crystal	space group	theory	remark	mixing enthalpy with respect to P4mm Cd2Sn2Se3Te and P4mm Cd2Sn2S3Te [meV/atom]
Cd4Sn4SeS5Te2	I4mm	BEEF-vdW	doubtful: it includes the strain energy of another functional's geometry	4.955